Task: estimate the PET-OMat-S+D3(BJ) (machine-learned potential) result for In₄P₂AsSb [Pm, no. 6].
Answer: elastic Debye temperature 237.8 K

Q: What does DFT (PBE) give for Cd₅Se₄Te [I4̄m2, no. 119]?
A: The elastic Debye temperature is 175.0 K.

Q: What does DFT (PBEsol) give for Na4BrCl3 [Pm-3m]?
A: The elastic Debye temperature is 279.8 K.

Q: What does PET-MAD-S 1.6+D3(BJ) (machine-learned potential) give for LiAgBi₂I₈ [C2/m, no. 12]?
A: The elastic Debye temperature is 114.0 K.

Q: What does DFT (PBE) give for Li₂Na₅AgO₄ [C2/m, no. 12]?
A: The elastic Debye temperature is 303.9 K.

Task: estimate the MACE-MPA-0 (machine-learned potential) result for Ga3AlIn2Sb6 [Cm].
Answer: elastic Debye temperature 174.8 K

Q: What does PET-MAD-S 1.6 (machine-learned potential) give for In₃GaN₄ [Pm, no. 6]?
A: The elastic Debye temperature is 421.8 K.

Task: estimate the PET-MAD-S 1.6 (machine-learned potential) result for NaLiVBiO₆ [R3, no. 146].
Answer: elastic Debye temperature 369.6 K

Q: What does DFT (PBE) give for Mg₃ZnSe₄ [Pm3̄m, no. 221]?
A: The elastic Debye temperature is 353.4 K.

Task: estimate the PET-OMAD-S (machine-learned potential) result for Cd₈S₄TeSe₃ [P3m1, no. 156].
Answer: elastic Debye temperature 187.3 K

Task: estimate the SevenNet-0 (machine-learned potential) result for LaLuO3 [Imma].
Answer: elastic Debye temperature 375.2 K

Q: What does PET-OMat-S (machine-learned potential) give for Ge2SnN4 [R3m]?
A: The elastic Debye temperature is 623.4 K.

Q: What does MACE-MPA-0+D3(BJ) (machine-learned potential) give for InAlO3 [C2/m]?
A: The elastic Debye temperature is 513.9 K.

Q: What does DFT-LDA give for CdAlGaSe4 [I-4]?
A: The elastic Debye temperature is 240.8 K.

Task: estimate the MACE-MPA-0 (machine-learned potential) result for ThHfPd₆ [P6₃/mmc, no. 194].
Answer: elastic Debye temperature 287.0 K

Q: What does WC give for Al₂InF₉ [P3̄m1, no. 164]?
A: The elastic Debye temperature is 535.9 K.

Task: estimate the Stillinger-Weber (force field) result for Hg7Se2Te5 [Cm].
Answer: elastic Debye temperature 144.7 K

Q: What does SevenNet-0 (machine-learned potential) give for Sc₂In₂Al₃GaO₁₂ [R3, no. 146]?
A: The elastic Debye temperature is 588.1 K.

Task: estimate the DFT (PBE) result for zincblende SiGe [F4̄3m, no. 216].
Answer: elastic Debye temperature 445.3 K

Task: estimate the DFT (PBEsol) result for Zn₅S₂Se₂Te [Imm2, no. 44].
Answer: elastic Debye temperature 285.4 K

Q: What does DFT (PBEsol) give for Al₃GaP₄ [Pm, no. 6]?
A: The elastic Debye temperature is 490.9 K.

Task: estimate the DFT (PBE) result for InGa₂Sb₃ [Cm, no. 8] (remark: doubtful: it relaxed to a cell whose proportions differ from the given one's by over 8%).
Answer: elastic Debye temperature 222.6 K

Q: What does PET-MAD-S 1.6 (machine-learned potential) give for NbMoS₄ [Pmn2₁, no. 31]?
A: The elastic Debye temperature is 469.9 K.

Q: What does DFT (PBE) give for HfPtBi [I4mm, no. 107]?
A: The elastic Debye temperature is 172.8 K.